Computed values

formula  system  functional  Wiberg bond index between Ce and the carboxyl O of the ligand  WBI(Ce–OH)  smallest Ce–O(water) Wiberg bond index (WBI)  maximum cerium–water bond order (Wiberg)
[Ce(C$_{2}$O$_{4}$)(OH)(H$_{2}$O)$_{5}$]⁺(aq)  square antiprismatic, singlet, ligand bound by 2 carboxyl O; ligand, in any protonation state: oxalate  ωB97M-V/SMD//B3LYP-D4 with no outer waters  0.62  1.29  0.33  0.35